Computed values

compound	space group	system	method	remark	result
ordered Zr0.6Ti0.4N	Immm	(010) facet, 8.9 Å film	HSE12s	-	workfunction 2.1 eV
intermetallic Zn2Al3	P-3m1	neutral zinc-on-aluminum antisite (next to 6 Al and 6 Zn), 35-atom cell, Al-rich	LDA	doubtful: it includes the strain energy of another functional's geometry	formation enthalpy 0.0 eV
intermetallic MgPdAu6	I4/mmm	-	EAM (force field)	-	incompressibility 146 GPa
intermetallic La4PdRh3	Cm	-	LAK	doubtful: it includes the strain energy of another functional's geometry	ΔEf -0.8 eV/atom
YZrCo2	P4/mmm	W substituting for Zr, 1 in 8	PBEsol+DMFT	-	largest persistent d-electron local moment in the paramagnet 0.538 μB; largest instantaneous d-shell magnetic moment 1.518 μB
intermetallic Ca3MgIn4	P4/mmm	-	MACE-MPA-0 (machine-learned potential)	-	softest optical mode frequency at q = 0 (negative if unstable) 46.09 cm^-1
Zr5C2N3	I4/mmm	(110) facet, 9.2 Å film	PBEsol	-	workfunction 2.8 eV
intermetallic MnCoPt6	P4/mmm	neutral platinum vacancy (next to 4 Mn and 8 Pt), 32-atom cell	r2SCAN	not the ground state	DOS within ~0.4 eV of EF 0.749 states/eV per atom; spin polarization around the Fermi energy -5.14 %; largest on-site spin moment 4.200 μB
LaY3Si4 (lanthanum yttrium silicide)	Amm2	-	r2SCAN	-	incompressibility 82 GPa
Rb4Ag2As2SeS7	P1	close pair	r2SCAN+D3(BJ)	-	pairwise interaction energy ΔE_int (positive = repulsive) -0.019 eV
BaMgBiF (barium magnesium bismuth fluoride)	P4/nmm	(100) facet, 7.0 Å film	r2SCAN+D3(BJ)-ATM	-	ionization energy 3.3 eV
Na6AsPS8	Pm	-	TPSS	doubtful	me* 2.31 mₑ
intermetallic Pd3PtCu4	Im-3m	-	PET-OMAD-S (machine-learned potential)	-	cell volume per atom 13 Å^3/atom
VPdNi6	P4/mmm	neutral Pd vacancy, 32-atom cell	PBEsol+DMFT	-	largest persistent d-electron local moment in the paramagnet 0.239 μB; largest instantaneous d-shell magnetic moment 1.940 μB
AgCdInSe3 (silver cadmium indium selenide)	Cm	(010) facet, 4.3 Å film	HSE06	-	specific surface energy 0.2 J/m2
NiPd2Si4 (nickel palladium silicide)	C2/m	-	r2SCAN-L	doubtful: it includes the strain energy of another functional's geometry	ΔEf -0.2 eV/atom
ordered In0.5Ga1.5NAs	R3m	(11-20) facet, 9.1 Å film	r2SCAN	-	ionization energy 4.8 eV
SnCSi8	Cm	-	HSE06	-	calculated E_gap 0.0 eV
Zr4AlN2	Cmcm	-	LDA	-	DOS within ~0.4 eV of EF 0.428 states/eV per atom
ZrTaNb4N6	P3m1	W substituting for Nb (site 4 of 4), 1 in 16	HSE06	-	DOS within ~0.4 eV of EF 0.170 states/eV per atom
intermetallic Ir4Co5	I4/mmm	(100) facet, 7.7 Å film	LDA	-	total magnetic moment per atom 0.9 μ_B/atom
CoN2O2I	Pnma	-	LDA	-	calculated largest energy gap near the Fermi level 1.323 eV; calculated gap between the highest occupied and lowest unoccupied levels 1.323 eV
Ti5Ge	Cmmm	-	HISS	-	DOS within ~0.2 eV of EF 0.528 states/eV per atom
CdGaSbS	R3m	-	HSE06	-	calculated largest energy gap near the Fermi level 0.875 eV; calculated gap between the highest occupied and lowest unoccupied levels 0.875 eV